* Cu2CdSnTeSe3 (space group Cm): HSE06 calculated minimum direct energy gap 0.56 eV, calculated band gap with SOC 0.46 eV
* Zn4TeS3 (space group P-43m): HSE06+D3 calculated minimum direct energy gap 2.32 eV, calculated band gap with SOC 2.17 eV, ρ_calc 4.76 g cm⁻³, ΔE vs. competing phases 51 meV atom⁻¹
* RbCuTe2 (space group P21/c): HSE06 calculated minimum direct energy gap 1.27 eV
* SmGaTe2 (space group P21/m): HSE06 (remark: 4f levels left out) calculated minimum direct energy gap 1.37 eV, calculated band gap with SOC 1.21 eV
* alpha-bismuth oxide: HSE06+D3 calculated minimum direct energy gap 3.55 eV, calculated band gap with SOC 3.04 eV, ρ_calc 9.73 g cm⁻³, ΔE vs. competing phases -57 meV atom⁻¹; vs experiment: band gap = 2.85 eV (α, monoclinic), density = 9.2 g/cm³ (bismite, 298 K); Bi2O3 (β, tetragonal, P-421c): band gap = 2.58 eV
* Rb2(OH)Br (space group P21/m): HSE06 calculated minimum direct energy gap 5.07 eV
* cubic perovskite thallium magnesium fluoride: HSE06 calculated minimum direct energy gap 5.35 eV
* RbTa(PO4)2 (space group C2/m): HSE06 calculated minimum direct energy gap 5.20 eV
* Mg2Si2As3P (space group C2): HSE06 calculated minimum direct energy gap 1.83 eV, calculated band gap with SOC 1.80 eV
* samarium oxide (Sm2O3) (space group P-3m1): HSE06 (remark: 4f levels left out) calculated minimum direct energy gap 5.91 eV; vs experiment: Sm2O3 (cubic, Ia-3): band gap = 5.0 eV
* Bi3InTe6 (space group R3m): HSE06 calculated minimum direct energy gap 0.96 eV, calculated band gap with SOC 0.05 eV
* 6H-Ba3ZnSb2O9: HSE06 calculated minimum direct energy gap 4.13 eV